DFT results

PET-MAD-S 1.6 (machine-learned potential) run on BaSiF in R-3m finished: cell volume per atom = 22.9 Å³/atom
HSE06 run on Ba2S3Zn in No. 62, -0.8% biaxial strain in the (001) plane finished: first-shell S bond distance (max.) = 2.449 Å, out-of-plane strain ε⊥ for the (001) orientation = 0.582 %
PET-OMat-S (machine-learned potential) run on Ni5Si in P-62m finished: lowest zone-centre optic mode frequency (negative when imaginary) = 130.8 1/cm
HSE06 run on rocksalt LaS in No. 225 finished: density of electronic states g(E) within roughly 0.2 eV on either side of the Fermi level = 0.465 states/eV per atom, ⟨vF⟩ = 8.688 10⁵ m/s, Hill-averaged shear modulus GH = 42.57 GPa, Young's modulus (Voigt–Reuss–Hill average) = 109.9 GPa, c11 = 211.7 GPa, c12 = 25.54 GPa